r2SCAN+rVV10 predicts that Pd(SO₄)₂ (110) (C2/m) (O termination above O and S, from the bulk band edges) has an electron affinity χ of 7.20 eV.

HSE06 predicts that the (11-20) surface of MgCd4Te5 (R3m) (ending in MgCd4Te5 over MgCd4Te5, from the bulk band edges) has an ionization potential of 5.81 eV.